Crystal  Space group  System  expt.  Functional  Remark  Result
ordered Hf<sub>0.75</sub>Zr<sub>0.25</sub>Se<sub>2</sub>  C2/m, #12  2D slab, 2-layer  -  LDA  -  ionisation energy 5.75 eV
titanium oxide TiO<sub>2</sub>  Pnma, #62  (001) surface, 18.1 Å slab  TiO2 (rutile, P42/mnm): mean surface energy = 2.2 J/m² (surface enthalpy)  WC  doubtful: it includes the strain energy of another functional's geometry  surface energy γ 0.92 J/m^2
titanium nickel silicide TiNiSi<sub>4</sub>  R-3m, #166  (11-20) surface, 3.6 Å slab  -  LDA  doubtful: it includes the strain energy of another functional's geometry  surface energy γ 1.77 J/m^2
K<sub>3</sub>NdP<sub>2</sub>O<sub>8</sub>  P2<sub>1</sub>/m, #11  neutral V<sub>O</sub> (site 3 of 6), 28-site supercell  -  PBEsol  -  total spin magnetic moment of the cell 6 Bohr magnetons; maximum local spin moment 2.847 Bohr magnetons